Computed values

Q: What does PBE give for GeZnTe2 [R-3m]?
A: The electronic DOS in a window of about ±0.2 eV centered on the Fermi energy is 0.307 states/eV per atom and the average Fermi velocity is 6.923 10⁵ m/s.